Simulation summary

| formula | space group | method | result |
|---|---|---|---|
| HfAu2Zn | No. 194 | r²SCAN | per-atom electron population of the occupied Hf(5d) states 3.2; occupied Hf 5d band center relative to the Fermi level -3.02 eV; per-atom electron population of the occupied Au(5d) states 9.6; occupied Au 5d band center relative to the Fermi level -5.71 eV; per-atom electron population of the occupied Zn(3d) states 10; occupied Zn 3d band center relative to the Fermi level -7.79 eV |
| Cr2NiIr2 | No. 12 | r²SCAN | per-atom electron population of the occupied Cr(3d) states 5.0; occupied Cr 3d band center relative to the Fermi level -2.36 eV; per-atom electron population of the occupied Ni(3d) states 8.8; occupied Ni 3d band center relative to the Fermi level -2.13 eV; per-atom electron population of the occupied Ir(5d) states 7.9; occupied Ir 5d band center relative to the Fermi level -3.68 eV |
| KMo3Te3 | P63/m | r2SCAN+rVV10 | per-atom electron population of the occupied Te(5p) states 4.5; occupied Te 5p band center relative to the Fermi level -3.54 eV |
| Ba5Pt2Au | No. 63 | r²SCAN | per-atom electron population of the occupied Ba(5p) states 6.0; occupied Ba 5p band center relative to the Fermi level -14.24 eV; per-atom electron population of the occupied Pt(5d) states 9.5; occupied Pt 5d band center relative to the Fermi level -2.89 eV; per-atom electron population of the occupied Au(5d) states 9.9; occupied Au 5d band center relative to the Fermi level -4.81 eV |
| ScZrCS | No. 164 | r²SCAN | per-atom electron population of the occupied Sc(3d) states 1.7; occupied Sc 3d band center relative to the Fermi level -3.22 eV; per-atom electron population of the occupied Zr(4d) states 2.9; per-atom electron population of the occupied C(2p) states 3.4; occupied C 2p band center relative to the Fermi level -2.81 eV; per-atom electron population of the occupied S(3p) states 4.7 |
| P2N7H12Cl | No. 2 | r2SCAN+rVV10 | per-atom electron population of the occupied Cl(3p) states 5.7; normalized first moment of the occupied Cl 3p projected density of states about the VBM -0.89 eV |
| RbAgCeF6 | No. 149 | r²SCAN | per-atom electron population of the occupied Ce(4f) states 0.8; normalized first moment of the occupied Ce 4f projected density of states about the VBM -3.07 eV; per-atom electron population of the occupied F(2p) states 5.5; normalized first moment of the occupied F 2p projected density of states about the VBM -3.36 eV |
| C3H9F6N3O2V2 | No. 17 | r2SCAN+U+rVV10 | per-atom electron population of the occupied N(2p) states 3.6; normalized first moment of the occupied N 2p projected density of states about the VBM -7.10 eV; per-atom electron population of the occupied H(1s) states 0.5; normalized first moment of the occupied H 1s projected density of states about the VBM -7.73 eV; per-atom electron population of the occupied F(2p) states 5.6; normalized first moment of the occupied F 2p projected density of states about the VBM -4.60 eV |
| ZrBeHg | No. 63 | r²SCAN | per-atom electron population of the occupied Zr(4d) states 3.1; occupied Zr 4d band center relative to the Fermi level -1.72 eV; per-atom electron population of the occupied Hg(5d) states 9.9; occupied Hg 5d band center relative to the Fermi level -8.07 eV |
| RbMnUS3 | No. 63 | r2SCAN+rVV10 | per-atom electron population of the occupied Rb(4p) states 6.0; occupied Rb 4p band center relative to the Fermi level -12.03 eV; per-atom electron population of the occupied Mn(3d) states 5.4; occupied Mn 3d band center relative to the Fermi level -3.41 eV; per-atom electron population of the occupied U(6d) states 2.4; per-atom electron population of the occupied U(5f) states 3.0 |
| Yb2Ni7 | No. 166 | r²SCAN | per-atom electron population of the occupied Yb(5d) states 2.3; occupied Yb 5d band center relative to the Fermi level -3.00 eV; per-atom electron population of the occupied Yb(4f) states 13.6; occupied Yb 4f band center relative to the Fermi level -0.74 eV; per-atom electron population of the occupied Ni(3d) states 8.8; occupied Ni 3d band center relative to the Fermi level -1.96 eV |
| Y3ZnGa12 | P4/mmm | r²SCAN | per-atom electron population of the occupied Ga(4p) states 2.0; occupied Ga 4p band center relative to the Fermi level -3.62 eV |
| ZrGeSb | No. 129 | r²SCAN | per-atom electron population of the occupied Zr(4d) states 3.2; occupied Zr 4d band center relative to the Fermi level -2.00 eV; per-atom electron population of the occupied Ge(4s) states 1.4; occupied Ge 4s band center relative to the Fermi level -8.32 eV; per-atom electron population of the occupied Ge(4p) states 2.7; occupied Ge 4p band center relative to the Fermi level -2.93 eV |
| ZrO(SO4) | Pnma | r²SCAN | per-atom electron population of the occupied Zr(4d) states 1.8; normalized first moment of the occupied Zr 4d projected density of states about the VBM -3.51 eV; per-atom electron population of the occupied S(3p) states 1.2; normalized first moment of the occupied S 3p projected density of states about the VBM -6.99 eV; per-atom electron population of the occupied O(2p) states 4.9; normalized first moment of the occupied O 2p projected density of states about the VBM -3.19 eV |
| Cs3LaCe2Te6 | C2/m | r2SCAN+rVV10 | per-atom electron population of the occupied Cs(5p) states 6.0; normalized first moment of the occupied Cs 5p projected density of states about the VBM -9.05 eV; per-atom electron population of the occupied La(5d) states 1.8; per-atom electron population of the occupied La(4f) states 0.2; normalized first moment of the occupied La 4f projected density of states about the VBM -1.45 eV; per-atom electron population of the occupied Ce(5d) states 1.7 |
| Rb2AgMoBr6 | No. 166 | r2SCAN+U+rVV10 | per-atom electron population of the occupied Rb(4p) states 6.0; normalized first moment of the occupied Rb 4p projected density of states about the VBM -10.02 eV; per-atom electron population of the occupied Ag(4d) states 9.9; normalized first moment of the occupied Ag 4d projected density of states about the VBM -2.27 eV; per-atom electron population of the occupied Mo(4d) states 4.6; normalized first moment of the occupied Mo 4d projected density of states about the VBM -2.72 eV |